DFT results

- tetragonal Ti-Al compound Ti2Al (No. 139): r2SCAN density of states N(E) averaged over approximately EF ± 0.4 eV 0.763 states/eV per atom
- MgCrIn5 (P4/mmm): LDA density of states N(E) averaged over approximately EF ± 0.4 eV 0.484 states/eV per atom, largest atomic spin magnetic moment 3.126 μB
- tetragonal yttrium scandium niobium germanide YScNb2Ge2 (No. 99), neutral germanium vacancy (V_Ge) (next to 4 Nb, 1 Sc and 4 Y), 24-atom supercell: SCAN density of states N(E) averaged over approximately EF ± 0.4 eV 0.851 states/eV per atom
- Zr4Co7Ge6 (Im-3m), Pb substituting for Ge, 1 in 12: PBEsol density of states N(E) averaged over approximately EF ± 0.4 eV 0.581 states/eV per atom
- CaMgY2 (P4mm), neutral Y vacancy (next to 4 Ca and 8 Y), 32-atom cell: HSE06 density of states N(E) averaged over approximately EF ± 0.4 eV 1.079 states/eV per atom
- Cu5Al (P3m1), Zn substituting for Al (site 1 of 2), 25% Zn: SCAN density of states N(E) averaged over approximately EF ± 0.4 eV 0.300 states/eV per atom
- trigonal Co-Al compound CoAl3 (No. 164): rMS-RPBEl density of states N(E) averaged over approximately EF ± 0.4 eV 0.502 states/eV per atom, spin polarisation near the Fermi level -23.00 %, largest atomic spin magnetic moment 0.853 μB
- La6CoZn2 (P-62m): HSE12s density of states N(E) averaged over approximately EF ± 0.4 eV 1.043 states/eV per atom